Simulation summary

Compound; Space group; System; Functional; Remark; Result
diamond cubic Si; Fd-3m; interstitial H next to interstitial O, charge -1, Cs symmetry, local vibrational mode: the highest of 5, mainly a stretch of Si-H; RPBE at r2SCAN's lattice; -; harmonic frequency calculated in the 64-atom host supercell with one k-point 1313 1/cm
Q³ α-cristobalite SiO2(101) surface (4.9 SiOH nm⁻²); -; band of the O-H stretch of OH bonded to Ru and Si (one mode per cell) at the reacting site after the step O-H* + RuCp2 → O-Ru(C5H5)* + CpH, lateral cell size 1.6 nm²; r2SCAN+rVV10; "such values missed their lab check in r2SCAN+rVV10; the product may have lower forms"; "band position (harmonic approximation) 3787 1/cm; Morse-corrected vibrational frequency 3602 1/cm; harmonic wavenumber ν̃ of the deuterated analogue (D instead of H) 2756 1/cm"